First-principles data

| Compound | Case | Method | Remark | Position of the +1/0 charge transition level relative to the valence-band maximum of 4H-SiC [eV] |
|---|---|---|---|---|
| C dangling bond back-bonded to three Si atoms near the SiO2/4H-SiC(1-100) interface | 1.4 Å into the 4H-SiC from interface 2 | TASK | one site in one model; one charge is only metastable; the same calculation in HSE06 failed its lab check | -0.41 |